- Pt3SeS5, atomically thin sheet: rSCAN (remark: doubtful) ionization energy 6.7 eV
- HfZrO3Te, atomically thin sheet, uniaxially strained by -1% along a shortest lattice vector: MS2 (remark: doubtful) ionization energy 5.3 eV
- In5GaSe6, sheet, +2% biaxial strain in its plane: BLYP ionization energy 5.6 eV
- PbZnSe2, atomically thin sheet: PBE0@PBE (remark: doubtful) ionization energy 6.9 eV